Simulation summary

Task: estimate the PBEsol result for BaInO8Rh3Sr (space group R3m, no. 160) (remark: doubtful: the cell and its end members may not have kept one structure).
Answer: Sr2InRh3O8–Ba2InRh3O8 mixing energy (R3m endmembers as reference) 9.873 meV atom⁻¹